Simulation summary

FeS (iron monosulfide) (#67)
functional: r2SCAN+rVV10
net magnetization: 0.00 μ_B/atom

Ba2Mn2S5 (#12)
functional: r²SCAN
net magnetization: 0.00 μ_B/atom

Sc5GaGe2 (#140)
functional: r²SCAN
net magnetization: 0.00 μ_B/atom

FeIr3 (#194)
functional: r²SCAN
net magnetization: 0.00 μ_B/atom

LaMoO4 (#15)
functional: r2SCAN+U
net magnetization: 0.00 μ_B/atom

CsRb5ZnFeO5 (#8)
functional: r2SCAN+U
net magnetization: 0.00 μ_B/atom

NaIn2NpBr6 (#146)
functional: r2SCAN+rVV10
net magnetization: 0.40 μ_B/atom

CaVMoO6 (#9)
functional: r2SCAN+U
net magnetization: 0.11 μ_B/atom

Ni3Rh4Ge (#139)
functional: r²SCAN
net magnetization: 0.68 μ_B/atom

elpasolite Cs2KCuF6
functional: r²SCAN
net magnetization: 0.00 μ_B/atom

TaNbFe (#46)
functional: r²SCAN
net magnetization: 0.00 μ_B/atom

Gd2TeI2 (R-3m)
functional: r2SCAN+rVV10
net magnetization: 0.00 μ_B/atom

Fe2HfAl (Fm-3m)
functional: r²SCAN
net magnetization: 0.00 μ_B/atom

OsBr2F2 (#65)
functional: r2SCAN+rVV10
net magnetization: 0.00 μ_B/atom

Mg5NiPt6 (#71)
functional: r²SCAN
net magnetization: 0.00 μ_B/atom

LiAg2NpSe4 (#10)
functional: r²SCAN
net magnetization: 0.28 μ_B/atom

NpSnF6 (Fm-3m)
functional: r²SCAN
net magnetization: 0.00 μ_B/atom

Ru2MnAl (#225)
functional: r²SCAN
net magnetization: 0.00 μ_B/atom

Gd2Ge2O7 (gadolinium digermanate) (#2)
functional: r²SCAN
net magnetization: 0.00 μ_B/atom

Sr2CrSbO6 (#87)
functional: r2SCAN+U
net magnetization: 0.00 μ_B/atom

BaPb2MnBr8 (P2/m)
functional: r2SCAN+U+rVV10
net magnetization: 0.00 μ_B/atom

Ti4MoBi2 (#140)
functional: r²SCAN
net magnetization: 0.00 μ_B/atom

Ac2UNpN6 (#225)
functional: r²SCAN
net magnetization: 0.10 μ_B/atom

Ca3La5 (P4/mmm)
functional: r²SCAN
net magnetization: 0.00 μ_B/atom